{"formula": "Ni2In intermetallic", "sg": "No. 62", "xc": "r2SCAN", "computed bandgap energy [eV]": 0.00}
{"formula": "Ta2As2SO", "sg": "No. 2", "xc": "BEEF-vdW", "remark": "doubtful: it includes the strain energy of another functional's geometry", "ΔEf [eV per atom]": -0.84}
{"formula": "cobalt aluminum germanide (Co5Al4Ge)", "sg": "No. 123", "xc": "MS-B86bl", "volume [Å³/atom]": 11.5}
{"formula": "tin germanide (SnGe11)", "sg": "No. 21", "xc": "r2SCAN", "volume [Å³/atom]": 23.8}
{"formula": "Ca2ZnNSb", "sg": "No. 11", "xc": "MGGAC", "computed Eg (direct) [eV]": 1.286}
{"formula": "Hf3NbCN3", "sg": "Amm2", "xc": "PET-OMat-S (machine-learned potential)", "volume [Å³/atom]": 11.7}
{"formula": "strontium indium gold nitride (Sr4In3AuN4)", "sg": "No. 107", "case": "(001) biaxial strain, ε = +1.5%", "xc": "r2SCAN", "volume [Å³/atom]": 20.6}
{"formula": "nickel zinc gallium nitride (Ni4ZnGaN2)", "sg": "No. 187", "xc": "PET-OMat-S (machine-learned potential)", "bulk elastic modulus [GPa]": 151}
{"formula": "BiSnPS6", "sg": "No. 146", "xc": "r2SCAN+D3(BJ)", "ΔEf [eV per atom]": -0.27}
{"formula": "AlGaNAs", "sg": "No. 25", "case": "Pmm2 ordering, 22% unlike pairs", "xc": "r2SCAN", "density ρ [g/cm^3]": 4.802, "mean distance to the closest neighbouring atom [Å]": 2.109, "unit-cell parameter a [Å]": 3.560, "b-axis length [Å]": 3.594, "unit-cell parameter c [Å]": 15.05}
{"formula": "sodium copper vanadium sulfide (NaCu2VS4)", "sg": "No. 111", "xc": "HSE06", "remark": "doubtful", "electron band mass [m0]": 2.85}
{"formula": "CaZrSeO6", "sg": "No. 149", "case": "in the CaZrTeO6 lattice", "xc": "PBEsol", "elastic modulus C33 [GPa]": 85.27, "elastic modulus C44 [GPa]": 28.36, "Poisson's ratio (Voigt–Reuss–Hill average)": 0.272, "longitudinal acoustic velocity (polycrystalline average) [km/s]": 5.648, "transverse elastic wave velocity in the polycrystal [km/s]": 3.159, "Debye temperature ΘD from the average sound velocity [K]": 437.9}
{"formula": "C10H15N3O8", "sg": "No. 1", "case": "under an applied pressure of 2 GPa", "xc": "HSE06+D3", "remark": "doubtful", "electron band mass [m0]": 4.95}
{"formula": "Ag2Al intermetallic", "sg": "No. 59", "case": "(001) biaxial strain, ε = -1%", "xc": "MS2", "density of states within about 0.2 eV of the Fermi energy [states/eV per atom]": 0.310}
{"formula": "Zn2MgSi2O7", "sg": "No. 113", "xc": "SevenNet-0 (machine-learned potential)", "minimum optical phonon frequency ω_min at the Γ point (imaginary modes negative) [1/cm]": -172.0}
{"formula": "Na2AlH5", "sg": "P4/mmm", "case": "+1.2% biaxial strain in the (110) plane", "xc": "HSE06", "lowest photon energy hν with α ≥ 10 μm⁻¹ [eV]": 5.855, "R at 589 nm [%]": 6.601, "n at 589 nm": 1.692, "Im(ñ) at 589 nm": 0.000, "n at 193 nm": 2.315, "Im(ñ) at 193 nm": 0.583}
{"formula": "cesium actinium sulfide (CsAcS2)", "sg": "No. 194", "xc": "r2SCAN", "volume [Å³/atom]": 35.2}
{"formula": "Pb2CdBeSe4", "sg": "P3m1", "xc": "HSE06", "density ρ [g/cm^3]": 5.916, "mean distance to the closest neighbouring atom [Å]": 2.608, "unit-cell parameter a [Å]": 4.133, "unit-cell parameter c [Å]": 16.16, "Be-site bond length averaged over the 4 nearest neighbours [Å]": 2.411}
{"formula": "MgAg2SnTe4", "sg": "Ama2", "xc": "SCAN", "remark": "doubtful: it includes the strain energy of another functional's geometry", "ΔEf [eV per atom]": -0.32}
{"formula": "gallium tantalum niobium oxide (Ga4TaNb3O16)", "sg": "No. 5", "xc": "HSE06", "computed bandgap energy [eV]": 4.82}
{"formula": "Rh2Ga2Sn intermetallic", "sg": "No. 164", "xc": "PET-OMAD-S (machine-learned potential)", "minimum optical phonon frequency ω_min at the Γ point (imaginary modes negative) [1/cm]": 99.48}
{"formula": "W4Ni3", "sg": "P6/mmm", "xc": "EAM (force field)", "Hill shear modulus [GPa]": 98.00, "modulus of elasticity (Hill average) [GPa]": 254.4, "elastic modulus C11 [GPa]": 391.8, "elastic modulus C12 [GPa]": 160.4, "elastic modulus C13 [GPa]": 106.3, "elastic modulus C33 [GPa]": 367.1}
{"formula": "Mo2WRu4Co intermetallic", "sg": "No. 12", "xc": "r2SCAN", "density of states within about 0.2 eV of the Fermi energy [states/eV per atom]": 0.825}
{"formula": "MoNi9As2", "sg": "P4/mmm", "case": "+3.6% biaxial strain in the (110) plane", "xc": "SevenNet-l3i5 (machine-learned potential)", "volume [Å³/atom]": 12.0}